First-principles data

1. ZnHg2O3 (space group Cc): TM (remark: doubtful: it includes the strain energy of another functional's geometry) formation energy -0.63 eV/atom
2. CsVI3 (space group P63/mmc): SCAN+rVV10 (remark: not the ground state) formation energy -1.45 eV/atom
3. Zr3RhGa3Ge2 (space group P-62m): r2SCAN+SOC (remark: doubtful: it includes the strain energy of another functional's geometry) formation energy -0.69 eV/atom
4. GaAlPSb (space group P-4m2): PET-MAD-S 1.6+D3(BJ) (machine-learned potential) formation energy -0.34 eV/atom